Simulation summary

With PBEsol ΔSCF on r²SCAN+rVV10 geometries, we obtain for a Cl atom (in Cl2OV; bonded to V) of the adsorbed product of the step O-H* + VOCl3 → O-VOCl2* + HCl on HfO2(-111) (monoclinic, hydroxylated, 2.3 terminal OH nm⁻² + 2.3 bridging OH nm⁻²) (coverage 0.76 × 10¹⁴ cm⁻²) (remark: its lab check passed, but had no case like this; the product may have lower forms) a Cl 2p3/2 binding energy (referenced to the vacuum level of the adsorbate-free surface, calibrated to one measured line) of 203.53 eV. With r²SCAN ΔSCF on r²SCAN+rVV10 geometries, we obtain for a Cl atom (in Cl3V; bonded to V) of the adsorbed product of the step O-H* + VCl4 → O-VCl3* + HCl on α-cristobalite SiO2(101) with 4.9 single silanols per nm² (coverage 0.61 per nm²) (remark: its lab check passed, but had no case like this; the product may have lower forms) a Cl 2p3/2 binding energy (referenced to the vacuum level of the adsorbate-free surface, calibrated to one measured line) of 204.17 eV. With HSE06 ΔSCF on r²SCAN+rVV10 geometries, we obtain for a Cl atom (bonded to Ti; Cl-Ti 2.23 Å) of intact adsorbed TiCl4 on clean amorphous Al2O3 surface (coverage 0.90 × 10¹⁴ cm⁻²) (remark: its lab check passed, but had no case like this; one small patch, and a learned potential made the glass; at best metastable, as a reacted form is lower) a Cl 2p3/2 binding energy (referenced to the vacuum level of the adsorbate-free surface, calibrated to one measured line) of 204.22 eV.